{"compound": "ordered W₀.₅Mo₀.₅", "space_group": "Imma", "system": "neutral W-on-Mo antisite defect, supercell size: 36 atoms", "method": "r²SCAN", "average DOS within approximately ±0.4 eV of the Fermi level [states/eV per atom]": 0.506}
{"compound": "ordered CdTe₀.₂₅S₀.₇₅", "space_group": "P4̄3m", "method": "CHGNet 0.3.0+D3(BJ) (machine-learned potential)", "polycrystalline shear modulus in the Voigt-Reuss-Hill approximation [GPa]": 7.57, "Young's modulus (Voigt–Reuss–Hill average) [GPa]": 21.66, "ΔE_mix vs. F4̄3m CdTe and F4̄3m CdS [meV atom⁻¹]": 15.69, "Poisson's ratio (Voigt–Reuss–Hill average)": 0.430, "polycrystalline longitudinal elastic wave velocity vl [km/s]": 3.482, "speed of sound (shear waves, polycrystal) [km/s]": 1.220}
{"compound": "PtTe2", "space_group": "P-3m1", "system": "(10-10) surface, 3.5 Å film", "method": "PBEsol", "surface energy [J/m^2]": 0.42}
{"compound": "CrBr2", "space_group": "C2/m", "method": "PBE+D3(BJ)", "remark": "not the ground state", "average spacing between neighboring layers [Å]": 6.136}
{"compound": "KLaC₂O₆", "space_group": "Cm", "method": "MACE-MPA-0+D3(BJ) (machine-learned potential)", "lowest zone-centre optic mode frequency (negative when imaginary) [cm-1]": 75.25}
{"compound": "GeTe", "system": "2D slab", "method": "PBE0@PBE", "calculated VBM–CBM gap [eV]": 1.87}
{"compound": "CuAu-ordered Ga₀.₅Al₀.₅N", "space_group": "P4̄m2", "method": "HSE06@PBE", "calculated maximum bandgap in the neighbourhood of the Fermi energy [eV]": 4.183, "calculated E_LUMO − E_HOMO [eV]": 4.183}
{"compound": "GaAlNP", "space_group": "Pmm2", "system": "O substituting for P, 25% O substitution", "method": "PBEsol", "lattice parameter a [Å]": 3.174, "unit cell dimension b [Å]": 3.438, "cell parameter along the c axis [Å]": 5.269, "average distance from the impurity site to the 4 nearest atoms [Å]": 2.216, "relative change in mean atomic volume [%]": -4.635}
{"compound": "ordered Si₀.₅Ge₀.₅", "space_group": "Pmma", "system": "neutral Ge-on-Si antisite defect, 32-atom supercell under +3% (010) biaxial strain ({110} of the parent cubic lattice)", "method": "PBEsol", "mean radial displacement of the defect's first coordination shell (positive outward) [Å]": 0.041, "largest displacement magnitude among host-lattice atoms [Å]": 0.043}
{"compound": "CoNiSi₄", "system": "(112̄0) surface slab, around 9 Å thick, {110} surface in the parent cubic setting, substitutional Ru on the outermost Co sites", "method": "PBEsol", "mean distance to the closest neighbouring atom [Å]": 2.302, "thickness t measured between outermost atomic centres [Å]": 7.858, "separation between a replacement atom and the closest atom in the rest of the thin film [Å]": 2.387}
{"compound": "Ga₂NAs (112̄0)", "space_group": "R3m", "system": "7.1 Å thick film", "method": "r²SCAN", "CBM depth below vacuum [eV]": 4.34}
{"compound": "R8 Ge (112̄0)", "system": "H-terminated 12.5 Å slab", "method": "PBE", "valence band maximum below the vacuum level [eV]": 4.37}
{"compound": "rocksalt HfN", "space_group": "Fm3̄m", "system": "C substituting for N, 1-in-16 replacement", "method": "PET-OMat-S (machine-learned potential)", "ΔE_sub [eV]": 1.21}
{"compound": "SiO₂", "space_group": "P6₃22", "system": "Sn substituting for Si, 1-in-12 replacement", "method": "PBEsol+D3", "remark": "doubtful: it includes the strain energy of another functional's geometry", "ΔE_sub [eV]": 4.46}
{"compound": "AlB2N2P", "space_group": "Imm2", "system": "(100) surface, 4.0 Å film", "method": "MACE-MPA-0 (machine-learned potential)", "surface energy [J/m^2]": 0.90}
{"compound": "4H-SiC (101̄0)", "space_group": "P6₃mc", "system": "H-terminated 10.7 Å slab", "method": "PBEsol+D3(BJ)", "CBM depth below vacuum [eV]": 2.50}
{"compound": "Li₂TaNbO₆", "space_group": "R3", "method": "MACE-MPA-0 (machine-learned potential)", "E_f [eV atom⁻¹]": -2.73}
{"compound": "Si₃Ge₂Sn", "space_group": "Imm2", "system": "neutral H interstitial defect, 30-atom cell, chemical potentials of the pure elements", "method": "PET-OMAD-S (machine-learned potential)", "ΔEf [eV]": 1.03}
{"compound": "TiGeSi (001)", "space_group": "C2/c", "system": "4.3 Å thick film", "method": "PBE", "remark": "doubtful: it includes the strain energy of another functional's geometry", "surface energy [J/m^2]": 1.53}
{"compound": "AgCuAl (100)", "space_group": "C2/m", "system": "13.1 Å thick film", "method": "PBEsol", "WF [eV]": 4.62}
{"compound": "CuAl₇", "space_group": "P2/m", "system": "Pb substituting for Al (site 2 of 5), 1-in-28 replacement", "method": "r²SCAN+rVV10", "average DOS within approximately ±0.4 eV of the Fermi level [states/eV per atom]": 0.369}
{"compound": "HfVB₄", "space_group": "Immm", "method": "PBEsol", "average DOS within approximately ±0.4 eV of the Fermi level [states/eV per atom]": 0.350}
{"compound": "MgZn4Te5", "space_group": "R3m", "method": "PBEsol", "calculated VBM–CBM gap [eV]": 1.27}
{"compound": "Co2Cu2Al", "space_group": "Imm2", "system": "(110) surface, 6.2 Å film", "method": "LDA", "average DOS within approximately ±0.2 eV of the Fermi level [states/eV per atom]": 0.851, "spin polarization ratio near the Fermi energy [%]": -47.48, "maximum spin magnetic moment on a single atom [μ_B]": 1.523}